Simulation summary

formula & case & method & remark & C_Q(¹⁷O) [MHz] \\
\hline
a-InGaZnO$_4$ cooled at a rate of 270 × 10¹² K/s & O atom (bonded to 1 In and 2 Zn at 1.87 to 2.03 Å), defect-free, melt-quenched sample 3 & HSE06 on r2SCAN geometries & such values missed their lab check; a learned potential made the glass; the sign means little, as η is near 1 & 4.47 \\